Computed values

compound; symmetry; system; theory; displacement d_max of the most displaced host atom [Å]
TiVSn2S8; C2/m; neutral Ti self-interstitial (Ti_i), 24-atom cell; DFT (r2SCAN); 0.194
TiTe; P4/nmm; neutral Ti self-interstitial (Ti_i), 32-atom cell; r2SCAN+D3(BJ); 0.237
Ti2ZnAl3; P63/mmc; neutral Al-on-Zn antisite, 36-atom cell; DFT (r2SCAN); 0.057
RuRhPt6; P4/mmm; neutral C at an interstitial site (C_i), 32-atom cell; DFT (r2SCAN); 0.111
Ga4B3P7; Cm; neutral P monovacancy (V_P) (site 6 of 7), 42-atom cell; DFT (r2SCAN); 0.392
CrS2; R3m; neutral O at an interstitial site (O_i), 48-atom cell; rVV10; 0.307
NiAg2Al3; P-6m2; neutral Al interstitial, 24-atom cell; DFT (r2SCAN); 1.671
Ge2C; I4_1/amd; neutral Ge self-interstitial (Ge_i), 30-atom cell; DFT (r2SCAN); 2.108